- α-quartz SiO2 [P3221], vacancy of O next to interstitial H, charge -1, C1 symmetry, local vibrational mode: the highest of 2, mainly a stretch of Si-H: r2SCAN harmonic vibrational wavenumber 1980 cm⁻¹, ω_harm (defect H → D) 1422 cm⁻¹, wavenumber ν̃ in the harmonic approximation (Si-30 replacing one Si-28 atom 1.53 Å away from the defect's H) 1978 cm⁻¹
- otherwise H-terminated Si(001)-2×1, band of the symmetric Ge-H stretch of GeH3 bonded to Ge (2 modes per cell) at the reacting site after the step Ge2H6(g) → GeH3* + GeH3* (at the two atoms of one dimer (bare Ge and bare Ge)), 2.4 nm² surface cell: PBEsol (remark: the product may have lower forms) ω_harm (intensity-weighted mean) 2060 cm⁻¹